Computed values

crystal; system; functional; remark; A_iso(²⁵Mg) [MHz]; axial component b of the ²⁵Mg hyperfine tensor (A∥ = A_iso + 2b) [MHz]
rock-salt MgO; Zn_{Mg}, charge +1, spin 1/2, about D2h symmetry, nucleus: Mg with 6 O at 2.07 to 2.13 Å, 2.13 Å from the atom with the most spin, mean of 4 alike; HSE06; the isotropic part lacks core polarization; 1.10; 0.07